{"formula": "α-PbO2-type TiO2 with 1 La for Ti and 1 V for Ti in 16 formula units", "case": "lowest arrangement found, stress-free, space group P1", "xc": "r2SCAN+rVV10", "remark": "not checked against measurements; the α-PbO2-type cell is partly reconstructed; the α-PbO2-type cell's phonons weren't tested", "shortest lattice constant [Å]": 4.605, "middle lattice constant [Å]": 4.942, "longest lattice constant [Å]": 5.538, "volume per formula unit [Å³]": 31.50, "largest displacement from an ideal site [Å]": 0.56}
{"formula": "sapphire (aluminium oxide)", "case": "yttrium substitutional on aluminum next to interstitial hydrogen, charge 0, spin 1/2, about C1 symmetry, nucleus: Al with 6 O at 1.87 to 1.97 Å and 1 H at 1.91 Å, 1.91 Å from the atom with the most spin", "xc": "HSE06", "remark": "this charge is never the stable one; the isotropic part lacks core polarization", "isotropic ²⁷Al hyperfine coupling a [MHz]": -28.6, "axial ²⁷Al hyperfine coupling b (A∥ = a + 2b) [MHz]": 3.25}
{"formula": "gaseous Ru(CH3O)2F3", "xc": "PBE0-D3(BJ)//ωB97X-D3(BJ)", "remark": "a ground state's spin is unsure", "energy of the quartet relative to the doublet [kJ/mol]": -7.0}
{"formula": "cobalt disilicide", "sg": "Fm-3m, cubic", "case": "V_Si–H complex, 1 Si and 2 Co around the H atom, energy to form the vacancy counted, H2 gas as the H source, removed Si placed in a pure Si reservoir", "xc": "PBEsol on rescaled r2SCAN geometries", "remark": "not checked against measurements", "solution energy (without zero-point energy) [eV]": 2.44, "solution energy (with zero-point energy from r2SCAN) [eV]": 2.48}
{"formula": "polar Pca2₁ phase of ZrO2 with 6.25 cat.% Y and 3.12 cat.% W", "case": "zero stress, single Zr29Y2WO64 SQS, single domain, axis 1 ∥ long axis, axis 3 ∥ P (fluorite reference)", "xc": "r2SCAN+rVV10", "remark": "not checked against measurements", "elastic constant C44 [GPa]": 85, "elastic constant C55 [GPa]": 84, "elastic constant C66 [GPa]": 120}
{"formula": "amorphous oxide with a metal composition of In:Ga:Zn = 3:1:1", "case": "O atom (bonded to 2 In and 1 Zn at 1.89 to 2.13 Å), defect-free quenched configuration #6", "xc": "LAK on r2SCAN geometries", "remark": "such values missed their lab check; a learned potential made the glass", "quadrupole coupling C_Q of ¹⁷O [MHz]": 4.47}
{"formula": "MgO", "sg": "Fm-3m", "case": "Ca on Mg's site, neutral", "xc": "r2SCAN + T-matrix", "remark": "not checked against measurements", "lowest resonant phonon-scattering frequency (sharp or broad, from the scattering phase shifts) [THz]": 11}
{"formula": "moly disilicide", "sg": "I4/mmm, tetragonal", "case": "free-standing (001) slab, 1.17 nm thick,, 9 atomic layers, Si termination top and bottom, bulk-truncated d12(Si–Mo) = 1.29 Å, ordered N adatoms (9.7 nm⁻²) on the top face only", "xc": "r2SCAN", "density of states at the Fermi level (per atom of the conductor) [states/(eV atom)]": 0.340}
{"formula": "dititanium nitride", "sg": "P4_2/mnm, tetragonal", "case": "interstitial chlorine, energetically preferred kick-out site, Cl on the N site with the N atom pushed off-lattice, Cl coordinated by 6 Ti", "xc": "r2SCAN", "Bader charge of Cl [e]": -1.52, "Bader volume of Cl [Å³]": 17.1}
{"formula": "pristine Ir(100)", "case": "recoil ejection of Ir from the surface, outermost Ir atom (8 Ir–Ir bonds to the surface) given a recoil energy of 9.032 eV along the outward normal, 1.18 nm² cell, 0 K, single trajectory", "xc": "r2SCAN molecular dynamics", "force pulling the Ir back (at 187.58 fs) [eV/Å]": 0.85, "force pulling the Ir back (at 247.58 fs) [eV/Å]": 0.28}
{"formula": "BiSbTe3", "sg": "P2/m", "case": "Ir on Sb's site, an ordered alloy, with the pure elements as reservoirs", "xc": "r2SCAN+rVV10 with HSE06 band edges", "remark": "an unsure finite-size correction; not checked against measurements", "formation energy with Fermi level in mid gap [eV]": 0.43, "most stable charge with Fermi level in mid gap [e]": 0.00}
{"formula": "F-43m AlP with [S_P] = 1.5×10²¹ cm⁻³ (6.25% of P sites)", "case": "regularly spaced neutral dopants, constrained to the pristine r2SCAN cell, no SO coupling", "xc": "LAK on r2SCAN geometries", "remark": "not checked against measurements", "dopant scattering potential for electrons (rms matrix element times cell volume, between states 1.15 Å⁻¹ apart and 0.00 eV from the band edge) [eV Å³]": 43}
{"formula": "free-standing TiO2 in the rutile structure (P42/mnm, (001) slab, thickness = 10 cation layers)", "case": "2 O per face swapped for 2 Cl each, both faces, 2×2 cell of area 84 Å²", "xc": "PBEsol on r2SCAN+rVV10 geometries", "remark": "not checked against measurements", "surface energy (mean of both faces, relative to the crystal and free HCl and H2O at 0 K) [J/m²]": 0.73, "energy change from the bare film (per O replaced by 2 Cl, taking up HCl and giving off H2O, negative if favorable) [eV]": -1.519, "magnitude of the difference between its faces' vacuum levels [eV]": 0.01}
{"formula": "bare monoclinic HfO2(001)", "case": "Mo atom (in F4Mo; bonded to 4 F, and to 2 O of the surface) of reacted MoF6 (split into F4Mo (on Hf and O) and 2 × F (on Hf)), coverage 0.95 per nm²", "xc": "r2SCAN on r2SCAN+rVV10 geometries", "remark": "the surface is metastable, as it has a lower form; other products may be lower", "Bader charge of Mo (ground state) [e]": 2.97}
{"formula": "a bilayer of GaSe-type GaInS2 (S-Ga-In-S from the bottom) with its upper layer shifted 5/12 of the cell's long diagonal from AbbA AbbA stacking", "case": "sites lettered from the bottom, anions in capitals, AbbA BccB is at 1/3", "xc": "r2SCAN+rVV10", "remark": "not checked against measurements", "energy relative to AbbA BccB stacking [meV per unit cell]": 9.34, "interlayer spacing between the facing atomic planes [Å]": 3.158, "electrostatic potential step (vacuum above minus below) [mV]": -782.6}
{"formula": "monoclinic gallia", "case": "potassium substitutional on gallium, Ga sublattice position coordinated by 6 O atoms, mean separation 2.00 Å, total spin magnetization 1 μB (charge state +1), 0 μB (charge state 0)", "xc": "DD-r2SCAN + one-dimensional multiphonon theory with HSE06 coupling", "remark": "the same atoms are lower as another defect; the host also self-traps holes; from an extrapolated curve; such values missed their lab check badly, and real capture can be far faster", "direct multiphonon capture cross-section at 300 K (hole capture at charge 0) [cm²]": 3e-16}